DFT results

| crystal | functional | remark | formation energy [eV per atom] |
|---|---|---|---|
| titanite-type CaAlTaO<sub>5</sub> | WC | doubtful: it includes the strain energy of another functional's geometry | -3.08 |